Simulation summary

| Formula | Space group | System | Theory | Remark | Result |
|---|---|---|---|---|---|
| monoclinic HfO2 | P21/c | Lu on Hf's site next to Lu on Hf's site, net spin 1 μB at charge -1 and 0 μB at charge -2, in a metastable form at charge -2 | r2SCAN + one-dimensional multiphonon theory with HSE06 coupling | one charge is never the lowest (negative U); the pair isn't bound at some charges; the host also self-traps holes; from an extrapolated curve; near or past the s-wave limit, so it only shows fast capture; such values missed their lab check badly, and real capture can be far faster | direct MPE hole capture cross section at room temperature (initial charge -2) 1.5e-12 cm² |
| aqueous oxidation of the Si-Ge bond of Si(OH)2-Ge on an edge of a ten-atom cage cut from silicon and capped with H, as on a (100) face, with Si elsewhere (a cluster model of SiGe) by HO2⁻ | - | microsolvated by 3 additional H2O, c(etchant) = 1 mol/L, oxidation in multiple steps | ωB97M-V/C-PCM//B3LYP-D4 | this method missed its lab check | ΔG of the reactant complex vs. separated reactants (25 °C) -25.1 kJ mol⁻¹; ΔG of TS1 for Si-O bond formation at 25 °C with respect to the separate reactants 9.6 kJ mol⁻¹; free energy of the adduct intermediate relative to the isolated reactants at 25 °C -27.4 kJ mol⁻¹; G_rel of TS2 (Ge–O formation, Si–Ge and O–O scission, H-transfer, 25 °C, zero at isolated reactants) -7.1 kJ mol⁻¹; product-complex free energy at 25 °C, referenced to the free reactants -460.2 kJ mol⁻¹ |
| a-SiO₂ of ordinary density, built by bond switching, containing one interstitial Ni atom | - | charge +2, Fermi level at the gap centre, ⟨lowest-energy site⟩ averaged over the simulation cells | PBEsol on r2SCAN geometries | not checked against measurements; the glass is a bond-switching model | insertion energy relative to bulk Ni 5.03 eV; solution energy with a gas-phase Ni atom as reference -0.43 eV |
| bare Ir(111) | - | N atom (bonded to 2 C and Ta, and to Ir of the surface; one of 2 alike) of intact adsorbed Ta(NtBu)(NEt2)3, coverage 0.63 per nm² | PBEsol ΔSCF on r2SCAN+rVV10 geometries | its lab check passed, but had no case like this | E_B(N 1s) (E_F = 0, calibrated to one experimental line) 398.22 eV |
| gallium dangling bond back-bonded to three nitrogen atoms near the interface of SiO₂ on polar GaN faces | - | 0.7 Å into the GaN from interface 1, the Ga face, (0001), of GaN against SiO2, total charge 0, reaction: Ga• + NH3 → Ga-NH2 + H | RPBE | one path at one site in one model; the released atom ends up bonded, not free; only one step of a longer route, starting from an intermediate; not checked against measurements | forward energy barrier 1.45 eV; barrier height for the reverse reaction 0.27 eV; energy change of the reaction (products minus reactants) 1.18 eV |
| V_OH defect (one H inside an O vacancy) in a-Al-Sn-Zn-O with Al:Sn:Zn = 1:2:4 | - | Fermi level at the conduction-band minimum, relative to ½O₂ and ½H₂ | r2SCAN | a learned potential made the glass; not checked against measurements; some of its traps are shallow in r2SCAN, and may ionise in a larger cell; at some sites another trap is over 1 eV lower | std. dev. of formation energy over sites, q = -1 0.61 eV |
| In-Zn-O in the amorphous phase (In:Zn at. ratio 1:1) | - | O atom (bonded to 1 In and 3 Zn; 2.95 Å from the defect) at interstitial H (charge -1; as H on metal; nearest metals In at 1.8 Å, In at 1.9 Å, Zn at 2.9 Å, Zn at 3.0 Å and Zn at 3.2 Å) | LAK on r2SCAN geometries | such values missed their lab check; a learned potential made the glass; usually not the lowest form at this charge | ¹⁷O quadrupolar coupling constant C_Q 1.17 MHz |
| gaseous InCl2(AsH3) | - | name: (arsine)dichloroindium | G0W0@ωB97X-D3(BJ)//ωB97X-D3(BJ) | not checked against measurements | ionization energy of occupied level 7, counted from the highest, degenerate levels grouped 11.9 eV; ionization energy of occupied level 8, counted from the highest, degenerate levels grouped 12.0 eV; ionization energy of occupied level 9, counted from the highest, degenerate levels grouped 14.1 eV; ionization energy of occupied level 10, counted from the highest, degenerate levels grouped 14.5 eV; ionization energy of occupied level 11, counted from the highest, degenerate levels grouped 14.5 eV; ionization energy of occupied level 12, counted from the highest, degenerate levels grouped 14.6 eV |
| α-cristobalite SiO2(101) with 4.9 single silanols per nm² | - | band of the antisymmetric C-H stretch of CH3 bonded to Si (6 modes per cell) at the reacting site before the step O-SiMe3* + WF6 → O-WF5* + SiMe3F (earlier: SiMe3(NMe2) binds at O-H and loses NMe2 as HNMe2), 1.6 nm² cell | PBEsol | not checked against measurements; rough, from few k-points | absolute IR intensity A per cell (E ∥ surface, both directions summed) 15 km/mol |
| aqueous conversion of [Fe(C2HO4)(H2O)4]⁺ (octahedral, quintet, ligand bound by 2 carboxyl O, protonated at carboxyl O) to [Fe(C2HO4)(H2O)5]⁺ (octahedral, quintet, ligand bound by 1 carboxyl O, protonated at carboxyl O) | - | balanced by liquid water; ligand, in any protonation state: oxalate | ωB97M-V/SMD//B3LYP-D4 with 12 explicit outer waters and a learned potential's vibrations | not checked against measurements; unsure by about 10 kJ/mol | standard Gibbs free energy change at 25 °C 6.0 kJ mol⁻¹ |
| AlN(101̄0) fully covered with Al–OH and N–H groups (one adsorbate per top-layer Al or N) | - | band of the O-H stretch of weakly hydrogen-bonded OH bonded to Al (one mode per cell) at the reacting site after the step O-H* + HfCl4 → O-HfCl3* + HCl, in-plane cell area of 0.9 nm² | rev-vdW-DF2 | the product may have lower forms | mean bond distance of the stretching bonds 0.972 Å |
| interstitial O close to the interface of Al₂O₃ on the Ga-terminated (001) surface of GaAs | - | 1.4 Å into the amorphous Al2O3 from interface 2, the lower cation-terminated (001) face of GaAs against Al2O3, bonded to 1 Al + 1 O at charge 0, bonded to 1 Al + 1 Ga at charge -2, Fermi level at the VBM of GaAs, against O2 molecules | HSE06 | one site in one model; not checked against measurements | E^f (q = 0) 0.69 eV; E^f (q = -2) 0.03 eV |